Computed values

[DFT-PBEsol] ScPd2Ag (P4/mmm), on the lattice of ScPd2Cu: density of states within about 0.2 eV of the Fermi energy = 0.225 states/eV per atom, average Fermi velocity = 3.108 10⁵ m/s, isotropically averaged Drude plasma energy = 2.594 eV, Drude ħω_p (ab-plane component) = 2.687 eV, Drude plasma frequency for light polarized along c = 2.397 eV, direction-averaged resistivity scaling figure of merit (ρ_0λ) = 46.48 10⁻¹⁶ Ω m²
[DFT-HSE06] tetragonal YZr₂Ni₂ (I4/mmm, tetragonal): density of states within about 0.2 eV of the Fermi energy = 0.562 states/eV per atom, G_H = 42.56 GPa, Young's modulus E in the Hill approximation = 112.2 GPa, C11 = 173.3 GPa, C12 = 67.70 GPa, C13 = 81.14 GPa
[r²SCAN+D3(BJ)-ATM+SOC] tetragonal ordered PtCd₀.₅Zn₀.₅ (P4/mmm, tetragonal): density of states within about 0.2 eV of the Fermi energy = 0.221 states/eV per atom, average Fermi velocity = 10.90 10⁵ m/s
[DFT-HSE06] trigonal Ca₂Au₃ (P3̄m1, trigonal), in the Ca₂Cu₃ lattice: density of states within about 0.2 eV of the Fermi energy = 0.290 states/eV per atom
[r²SCAN+D3(BJ)] HfZr2Pd (P4/mmm): density of states within about 0.2 eV of the Fermi energy = 0.839 states/eV per atom, average Fermi velocity = 3.405 10⁵ m/s
[DFT-PBEsol] tetragonal SrTiSb (I4/mmm, tetragonal), (110) biaxial strain, ε = -0.5%: density of states within about 0.2 eV of the Fermi energy = 1.079 states/eV per atom, elastic strain energy = 0.458 meV per atom, average in-plane stress (tensile positive) = -0.531 GPa
[DFT-r2SCAN] NbRh5 (Cmmm), +1.2% biaxial strain in the (001) plane: density of states within about 0.2 eV of the Fermi energy = 0.787 states/eV per atom, elastic strain energy = 5.597 meV per atom, average in-plane stress (tensile positive) = 4.981 GPa
[AM05] MgCuZn (Pm): density of states within about 0.2 eV of the Fermi energy = 0.236 states/eV per atom